First-principles data

1. AlNi (space group R$\bar{3}$m, #166), neutral nickel on the aluminum site, 32-atom host supercell: PBE average outward relaxation of the first-neighbor shell around the defect -0.038 Å, displacement d$_{max}$ of the most displaced host atom 0.096 Å
2. AlAuO$_{12}$Sb$_4$ (space group P2/m, #10), neutral antimony vacancy defect (site 1 of 2), 36-atom host supercell: PBE average outward relaxation of the first-neighbor shell around the defect 0.076 Å, displacement d$_{max}$ of the most displaced host atom 0.584 Å
3. H$_4$Li$_4$Rh (space group I4/m, #87), neutral rhodium vacancy defect, 36-atom host supercell: PBEsol average outward relaxation of the first-neighbor shell around the defect 0.407 Å, displacement d$_{max}$ of the most displaced host atom 0.410 Å
4. cotunnite-type CaH$_2$ (space group Pnma, #62), neutral hydrogen vacancy defect (11-fold site), 24-atom host supercell: PBEsol average outward relaxation of the first-neighbor shell around the defect 0.006 Å, displacement d$_{max}$ of the most displaced host atom 0.052 Å
5. CaGa4O7 (space group C2/c), neutral Ga vacancy (site 1 of 2), 24-atom cell: PBE average outward relaxation of the first-neighbor shell around the defect 0.135 Å, displacement d$_{max}$ of the most displaced host atom 0.604 Å
6. AlAs$_6$Ga$_5$ (space group P1, #1), neutral arsenic on the gallium site (site 2 of 5), 24-atom host supercell: PBEsol average outward relaxation of the first-neighbor shell around the defect 0.087 Å, displacement d$_{max}$ of the most displaced host atom 0.127 Å
7. AuBe5-type Cu$_5$Lu, neutral copper vacancy defect (16-fold site), 24-atom host supercell: r2SCAN average outward relaxation of the first-neighbor shell around the defect 0.024 Å, displacement d$_{max}$ of the most displaced host atom 0.032 Å
8. L12 AuPd$_3$, neutral gold vacancy defect, 32-atom host supercell: r2SCAN average outward relaxation of the first-neighbor shell around the defect -0.057 Å, displacement d$_{max}$ of the most displaced host atom 0.057 Å
9. alpha-ScHO2 (space group Pnma), neutral Sc vacancy, 32-atom cell: PBE average outward relaxation of the first-neighbor shell around the defect 0.322 Å, displacement d$_{max}$ of the most displaced host atom 0.745 Å
10. Ge$_3$N$_8$Zr$_3$ (space group R3, #146), neutral germanium vacancy defect, 28-atom host supercell: PBE average outward relaxation of the first-neighbor shell around the defect 0.502 Å, displacement d$_{max}$ of the most displaced host atom 0.950 Å
11. O$_4$Pd$_3$Sr (space group Pm$\bar{3}$n, #223), neutral strontium on the palladium site, 32-atom host supercell: r2SCAN average outward relaxation of the first-neighbor shell around the defect 0.237 Å, displacement d$_{max}$ of the most displaced host atom 0.237 Å
12. α-LiFeO2-type InLiO$_2$, neutral lithium vacancy defect, 32-atom simulation cell, +1.2% equibiaxial strain parallel to (001): PBEsol average outward relaxation of the first-neighbor shell around the defect 0.119 Å, displacement d$_{max}$ of the most displaced host atom 0.147 Å
13. Ge$_7$Si$_3$ (space group Cm, #8), neutral germanium on the silicon site (site 3 of 3), 30-atom host supercell: PBEsol average outward relaxation of the first-neighbor shell around the defect 0.040 Å, displacement d$_{max}$ of the most displaced host atom 0.042 Å
14. Si$_4$Ta$_2$TiW (space group Pmm2, #25), neutral tantalum on the titanium site, 32-atom host supercell: r2SCAN average outward relaxation of the first-neighbor shell around the defect 0.015 Å, displacement d$_{max}$ of the most displaced host atom 0.043 Å
15. Al$_2$SSe (space group P$\bar{6}$m2, #187), neutral aluminum on the selenium site, 32-atom host supercell: PBE+D3(BJ) average outward relaxation of the first-neighbor shell around the defect 0.337 Å, displacement d$_{max}$ of the most displaced host atom 0.409 Å
16. Ni2GeSi (space group Pmm2), neutral Si vacancy, 32-atom cell: PBE average outward relaxation of the first-neighbor shell around the defect -0.038 Å, displacement d$_{max}$ of the most displaced host atom 0.152 Å
17. CHf$_2$Sn MAX phase, neutral hafnium vacancy defect, 32-atom host supercell: PBEsol average outward relaxation of the first-neighbor shell around the defect 0.094 Å, displacement d$_{max}$ of the most displaced host atom 0.094 Å
18. CoFe$_3$Ni$_3$Pt$_5$ (space group P2/m, #10), neutral nickel vacancy defect (next to 1 Co, 4 Fe and 7 Pt), 24-atom host supercell: PBE average outward relaxation of the first-neighbor shell around the defect -0.015 Å, displacement d$_{max}$ of the most displaced host atom 0.036 Å
19. O$_3$SiZn (space group R32, #155), neutral zinc vacancy defect, 40-atom host supercell: PBE average outward relaxation of the first-neighbor shell around the defect 0.061 Å, displacement d$_{max}$ of the most displaced host atom 0.375 Å
20. AlAs$_3$In$_2$ (space group Cm, #8), neutral indium on the aluminum site, 30-atom host supercell: PBE average outward relaxation of the first-neighbor shell around the defect 0.151 Å, displacement d$_{max}$ of the most displaced host atom 0.157 Å
21. MoNbS$_2$Se$_2$ (space group P3m1, #156), neutral niobium on the molybdenum site, 24-atom host supercell: PBE+D3(BJ) average outward relaxation of the first-neighbor shell around the defect 0.029 Å, displacement d$_{max}$ of the most displaced host atom 0.038 Å
22. AlGa$_3$In$_2$N$_6$ (space group Pm, #6), neutral indium on the gallium site (site 1 of 3), 24-atom host supercell: PBE average outward relaxation of the first-neighbor shell around the defect 0.134 Å, displacement d$_{max}$ of the most displaced host atom 0.149 Å
23. MgIrAl2 (space group Fm-3m), neutral Ir vacancy, 32-atom cell: PBE average outward relaxation of the first-neighbor shell around the defect -0.029 Å, displacement d$_{max}$ of the most displaced host atom 2.467 Å
24. CdMnTe$_2$ (space group Cm, #8), neutral tellurium vacancy defect (next to 1 Cd and 3 Mn), 32-atom host supercell: PBEsol average outward relaxation of the first-neighbor shell around the defect -0.403 Å, displacement d$_{max}$ of the most displaced host atom 1.281 Å
25. GaHf$_2$Sb$_3$ (space group P$\bar{4}$m2, #115), neutral hafnium vacancy defect, 24-atom host supercell: r2SCAN average outward relaxation of the first-neighbor shell around the defect -0.090 Å, displacement d$_{max}$ of the most displaced host atom 0.522 Å
26. Co$_2$O$_5$Sr$_2$ (space group P4/mmm, #123), neutral strontium vacancy defect, 36-atom host supercell: PBE average outward relaxation of the first-neighbor shell around the defect 0.056 Å, displacement d$_{max}$ of the most displaced host atom 0.150 Å
27. AlGa$_3$P$_2$Sb$_2$ (space group Cm, #8), neutral aluminum vacancy defect, 32-atom host supercell: r2SCAN average outward relaxation of the first-neighbor shell around the defect -0.140 Å, displacement d$_{max}$ of the most displaced host atom 0.385 Å
28. Co$_7$Ge$_6$Hf$_4$ (space group Im$\bar{3}$m, #229), neutral hafnium on the cobalt site (6-fold site), 34-atom host supercell: PBEsol average outward relaxation of the first-neighbor shell around the defect 0.105 Å, displacement d$_{max}$ of the most displaced host atom 0.105 Å
29. GaInP$_2$ (space group Pm, #6), neutral gallium vacancy defect (site 3 of 3), 24-atom host supercell: PBEsol average outward relaxation of the first-neighbor shell around the defect -0.185 Å, displacement d$_{max}$ of the most displaced host atom 0.279 Å
30. half-Heusler CuMgSn, neutral tin vacancy defect, 24-atom host supercell: PBE average outward relaxation of the first-neighbor shell around the defect 0.122 Å, displacement d$_{max}$ of the most displaced host atom 0.122 Å
31. Zn2SnGeN4 (space group Pc), neutral N vacancy (site 4 of 4), 32-atom cell: PBE average outward relaxation of the first-neighbor shell around the defect 0.051 Å, displacement d$_{max}$ of the most displaced host atom 0.250 Å
32. TiTaAl6 (space group Cmmm), neutral Ta vacancy, 32-atom cell: r2SCAN average outward relaxation of the first-neighbor shell around the defect -0.014 Å, displacement d$_{max}$ of the most displaced host atom 0.124 Å